According to r2SCAN+D3(BJ), the Mg-Cu-In compound Mg4Cu3In [P4/mmm] has an atomic volume of 16 Å³ per atom.
According to HSE06, MgZn5CdS7 (magnesium zinc cadmium sulfide) [Cm] has an atomic volume of 21 Å³ per atom.